{"formula": "Ti5Sb(010) surface", "sg": "Cmmm, #65", "case": "slab thickness = 6.5 Å", "xc": "SCAN+rVV10", "density of states N(E) averaged over approximately E_F ± 0.2 eV [states/eV per atom]": 2.150}
{"formula": "InGa3", "sg": "I4/mmm, #139", "xc": "optB88-vdW", "density of states N(E) averaged over approximately E_F ± 0.2 eV [states/eV per atom]": 0.375, "average Fermi velocity [10⁵ m/s]": 14.80}
{"formula": "Ru2Rh2Co3", "sg": "R3m, #160", "xc": "vdW-DF2", "density of states N(E) averaged over approximately E_F ± 0.2 eV [states/eV per atom]": 1.331, "spin polarisation in the vicinity of the Fermi level [%]": -24.37, "maximum atom-resolved spin moment [μB]": 1.725}
{"formula": "La3Cu(100) surface", "sg": "Imm2, #44", "case": "slab thickness = 9.0 Å", "xc": "BEEF-vdW", "density of states N(E) averaged over approximately E_F ± 0.2 eV [states/eV per atom]": 1.416}
{"formula": "Hf3RhS6", "sg": "R-3", "case": "(11-20) surface, 12.1 Å film", "xc": "GGA-PBEsol", "density of states N(E) averaged over approximately E_F ± 0.2 eV [states/eV per atom]": 0.416}
{"formula": "FeIr2(100) surface", "sg": "C2/m, #12", "case": "slab thickness = 4.7 Å", "xc": "HSE", "remark": "not the ground state", "density of states N(E) averaged over approximately E_F ± 0.2 eV [states/eV per atom]": 0.475, "spin polarisation in the vicinity of the Fermi level [%]": -6.67, "maximum atom-resolved spin moment [μB]": 3.487}
{"formula": "Ta8Ru(110) surface", "sg": "I4/mmm, #139", "case": "slab thickness = 6.9 Å", "xc": "BEEF-vdW", "density of states N(E) averaged over approximately E_F ± 0.2 eV [states/eV per atom]": 1.145}
{"formula": "Y3Au2Zn(110) surface", "sg": "P4/mmm, #123", "case": "slab thickness = 5.0 Å", "xc": "HSE", "density of states N(E) averaged over approximately E_F ± 0.2 eV [states/eV per atom]": 0.821}
{"formula": "CaMg6Y2", "sg": "P6/mmm, #191", "xc": "r2SCAN+rVV10", "density of states N(E) averaged over approximately E_F ± 0.2 eV [states/eV per atom]": 0.849}
{"formula": "Ti4AuGaC2(11-20) surface", "sg": "P-6m2, #187", "case": "slab thickness = 4.6 Å", "xc": "r²SCAN", "density of states N(E) averaged over approximately E_F ± 0.2 eV [states/eV per atom]": 0.747}
{"formula": "Pd2Au3Sn2", "sg": "C2/m, #12", "xc": "GGA-PBEsol", "density of states N(E) averaged over approximately E_F ± 0.2 eV [states/eV per atom]": 0.281}
{"formula": "Zr2MoB6(10-10) surface", "sg": "P6/mmm, #191", "case": "slab thickness = 18.6 Å", "xc": "r2SCAN+SOC", "density of states N(E) averaged over approximately E_F ± 0.2 eV [states/eV per atom]": 0.386}
{"formula": "Nb2Ir2In", "sg": "P4/mbm", "case": "(101) surface, 9.6 Å film", "xc": "MGGAC", "density of states N(E) averaged over approximately E_F ± 0.2 eV [states/eV per atom]": 0.670}
{"formula": "samarium oxide bromide(100) surface", "sg": "P4/nmm, #129", "case": "slab thickness = 5.8 Å", "xc": "GGA-PBEsol", "density of states N(E) averaged over approximately E_F ± 0.2 eV [states/eV per atom]": 2.449, "spin polarisation in the vicinity of the Fermi level [%]": 100, "maximum atom-resolved spin moment [μB]": 5.034}
{"formula": "V3SiC(001) surface", "sg": "Pnma, #62", "case": "slab thickness = 22.2 Å", "xc": "HSE", "density of states N(E) averaged over approximately E_F ± 0.2 eV [states/eV per atom]": 0.364}
{"formula": "Zr3Ni2Si4", "sg": "C2/m, #12", "xc": "r2SCAN+rVV10", "density of states N(E) averaged over approximately E_F ± 0.2 eV [states/eV per atom]": 0.362}
{"formula": "CoPt4(110) surface", "sg": "I4/m, #87", "case": "slab thickness = 4.3 Å", "xc": "HSE", "density of states N(E) averaged over approximately E_F ± 0.2 eV [states/eV per atom]": 0.467, "spin polarisation in the vicinity of the Fermi level [%]": -29.37, "maximum atom-resolved spin moment [μB]": 2.522}
{"formula": "La4In2O(100) surface", "sg": "I4/mmm, #139", "case": "slab thickness = 12.2 Å", "xc": "r²SCAN", "density of states N(E) averaged over approximately E_F ± 0.2 eV [states/eV per atom]": 0.846}
{"formula": "BaCu2Si", "sg": "P63/mmc", "case": "(11-20) surface, 10.3 Å film", "xc": "DFT-LDA", "remark": "doubtful", "density of states N(E) averaged over approximately E_F ± 0.2 eV [states/eV per atom]": 0.353}
{"formula": "NbMoS2Se2", "sg": "Cm, #8", "case": "two-dimensional crystal, number of layers: 1", "xc": "rev-vdW-DF2", "density of states N(E) averaged over approximately E_F ± 0.2 eV [states/eV per atom]": 0.574}
{"formula": "Ni2AgSn", "sg": "Ama2, #40", "xc": "r2SCAN+SOC", "density of states N(E) averaged over approximately E_F ± 0.2 eV [states/eV per atom]": 0.622}
{"formula": "CoCu3Sn6(001) surface", "sg": "P21/c, #14", "case": "slab thickness = 4.6 Å", "xc": "GGA-PBEsol", "density of states N(E) averaged over approximately E_F ± 0.2 eV [states/eV per atom]": 0.650}
{"formula": "PtPdZn4(100) surface", "sg": "C2/m, #12", "case": "slab thickness = 12.2 Å", "xc": "HSE", "density of states N(E) averaged over approximately E_F ± 0.2 eV [states/eV per atom]": 0.212}
{"formula": "Hf2ZrIn3(010) surface", "sg": "Cmmm, #65", "case": "slab thickness = 13.1 Å", "xc": "optB88-vdW", "density of states N(E) averaged over approximately E_F ± 0.2 eV [states/eV per atom]": 0.700}
{"formula": "Co4PdNi", "sg": "P-6m2", "case": "(11-20) surface, 3.8 Å film", "xc": "PBEsol+SOC", "density of states N(E) averaged over approximately E_F ± 0.2 eV [states/eV per atom]": 1.347, "maximum atom-resolved spin moment [μB]": 1.941, "magnitude of the largest atomic orbital magnetic moment [μB]": 0.096}
{"formula": "Pt5Au4(110) surface", "sg": "I4/mmm, #139", "case": "slab thickness = 12.0 Å", "xc": "vdW-DF3-opt2", "density of states N(E) averaged over approximately E_F ± 0.2 eV [states/eV per atom]": 1.025}
{"formula": "Rh3Al(100) surface", "sg": "I4/mmm, #139", "case": "slab thickness = 7.6 Å", "xc": "r²SCAN", "density of states N(E) averaged over approximately E_F ± 0.2 eV [states/eV per atom]": 1.039}
{"formula": "Ru2Ir3Zn(110) surface", "sg": "P4/mmm, #123", "case": "slab thickness = 5.7 Å", "xc": "DFT-LDA", "density of states N(E) averaged over approximately E_F ± 0.2 eV [states/eV per atom]": 1.165}
{"formula": "BaScSn", "sg": "P4/nmm", "case": "(100) surface, 5.0 Å film", "xc": "r²SCAN", "density of states N(E) averaged over approximately E_F ± 0.2 eV [states/eV per atom]": 1.633}
{"formula": "Ti4Nb3(001) surface", "sg": "I4/mmm, #139", "case": "slab thickness = 11.1 Å", "xc": "GGA-PBEsol", "density of states N(E) averaged over approximately E_F ± 0.2 eV [states/eV per atom]": 1.600}
{"formula": "Ca2Pd3Sb2", "sg": "C2/m", "xc": "HSE", "density of states N(E) averaged over approximately E_F ± 0.2 eV [states/eV per atom]": 0.332}
{"formula": "Co2AlSi(110) surface", "sg": "P4/mmm, #123", "case": "slab thickness = 11.4 Å", "xc": "DFT-LDA", "density of states N(E) averaged over approximately E_F ± 0.2 eV [states/eV per atom]": 0.595}